At the r²SCAN level, In3AlP2As2 (C2, no. 5) shows a volume per atom of 26 Å³/atom. At the GGA-PBE level, Si3Ge2Sn (P3m1, no. 156) (uniaxial [0001] strain of -0.5%) shows a volume per atom of 24 Å³/atom. According to PBE+U, Fe6ZnO8 (Fm-3m, no. 225) has a volume per atom of 14 Å³/atom. At the PET-OMat-S (machine-learned potential) level, Y2Ni12As7 (P-6) (+2% biaxial strain in the (0001) plane) shows a volume per atom of 14 Å³/atom.